Simulation summary

SrMg2Au (110) surface (Cmcm), thickness t = 4.1 Å | DFT-PBEsol | work function: 3.1 eV
SrPb4SeS4 (Imm2) | DFT-r2SCAN | V/N: 27 Å³ per atom
Ag2In, slab cut parallel to the (101) plane, t_film ≈ 8 Å, surface ∥ parent {610}_cubic, outermost In → Au | BEEF-vdW | DOS within ~0.2 eV of EF: 0.316 states/eV per atom
CoAu2CuSn4 (P3m1), (11-20) surface, 4.1 Å film | DFT-r2SCAN | DOS within ~0.2 eV of EF: 0.544 states/eV per atom
Ge6Si5C (Pmm2), Al substituting for Si (site 2 of 5), 1 in 20 | MS-PBEl | DOS within ~0.4 eV of EF: 0.093 states/eV per atom
Ta3W2Mo3 (R-3m), neutral W-on-Mo antisite, 32-atom cell | DFT-HSE06 | DOS within ~0.4 eV of EF: 0.473 states/eV per atom
GdBiO3 (Cm) | DFT-HSE06 | net magnetization: 1.4 Bohr magnetons per atom
Sc2TeSe (11-20) surface (P63/mmc), thickness t = 7.8 Å | DFT-HSE06 | work function: 3.3 eV
ThOHCl (R-3m), free-standing 2D crystal, 3-layer | HSE06+D3(BJ) | IP: 8.6 eV
BaZnCl4 (001) surface (Pbcn), thickness t = 3.4 Å | DFT-PBEsol | computed VBM–CBM gap: 4.7 eV
YPd2Ga (100) surface (Pnma), thickness t = 10.9 Å | r²SCAN+SOC (remark: doubtful: it includes the strain energy of another functional's geometry) | E_surf: 1.6 J m-2
TiNi2 (P63/mmc) | DFT-HSE06 | DOS within ~0.4 eV of EF: 0.793 states/eV per atom
Nb4CrFeB4 (P4/m) | OFR2 | V/N: 11 Å³ per atom
Sc3Ir2Co (P-3m1) | DFT-r2SCAN | E_form: -0.9 eV atom⁻¹
LaCo3CuC (P6/mmm), P_C, sublattice concentration 1/6 | optB88-vdW | DOS within ~0.4 eV of EF: 0.824 states/eV per atom
AuAg2 (Immm), Pd_Au, sublattice concentration 1/9 | r²SCAN+SOC (remark: doubtful) | DOS within ~0.4 eV of EF: 0.243 states/eV per atom
FeCo2NiSe6 (R3), neutral v_Se (site 2 of 2), supercell of 30 atoms | TM | DOS within ~0.4 eV of EF: 0.631 states/eV per atom | near-EF spin polarization: -4.61 % | net spin magnetic moment per cell: 7.919 μ_B | max. atomic spin moment ms: 2.202 μ_B
LaIrAl (Pnma) | optB88-vdW (remark: doubtful: it includes the strain energy of another functional's geometry) | E_form: -0.8 eV atom⁻¹
FeBi2F8 (100) surface (C2/m), thickness t = 9.3 Å | r²SCAN+rVV10 | net magnetization: 0.4 Bohr magnetons per atom
Hf4VC5 (R-3m), neutral Va_C (site 2 of 3), relative to the pure elements, supercell of 30 atoms | vdW-DF2 (remark: doubtful: it includes the strain energy of another functional's geometry) | E_f: 0.1 eV
TaNbW2 (P4/mmm) | DFT-HSE06 (remark: doubtful: it includes the strain energy of another functional's geometry) | E_form: -0.1 eV atom⁻¹
In2Al2SSe3 (Pm) | r²SCAN+D3(BJ) | B0: 29 GPa
SnSi3 (100) surface (Pmmn), hydrogen-terminated film, 8.1 Å thick | DFT-HSE06 | CBM depth below vacuum: 3.2 eV
TaW3S3Se5 (P3m1), neutral H_i, supercell of 36 atoms | DFT (LDA) | DOS within ~0.4 eV of EF: 0.143 states/eV per atom
Ti2MnPt2CuAl2 (P-4m2), neutral v_Pt (site 2 of 2), relative to the pure elements, supercell of 32 atoms | DFT-PBEsol | E_f: 2.6 eV
TaWN2 (Pc) | RPA@r²SCAN | alloy formation enthalpy from the I41md parent compounds WN and TaN: 12.52 meV per atom
ZrCo2BSi (I4mm), Al_B, sublattice concentration 1/5 | GAM | DOS within ~0.4 eV of EF: 0.602 states/eV per atom
Zr3S3Se2Te (P3m1), Sb_Zr (next to 6 S), sublattice concentration 1/12 | rVV10 | DOS within ~0.4 eV of EF: 0.176 states/eV per atom
Heusler NbCo2Al, Ge_Al, sublattice concentration 1/8 | MACE-MPA-0 (machine-learned potential) | substitutional energy: 0.8 eV
In5N3P2 (Cm), Hg substituting for In (site 3 of 5), 1 in 15 | DFT-r2SCAN | DOS within ~0.4 eV of EF: 0.118 states/eV per atom
MoWPt4Si6 (Pm) | optB86b-vdW (remark: doubtful: it includes the strain energy of another functional's geometry) | alloy formation enthalpy from the Pmc21 parent compounds MoPt2Si3 and WPt2Si3: -0.486 meV per atom
CaMgIn (P4/nmm) | BEEF-vdW | V/N: 29 Å³ per atom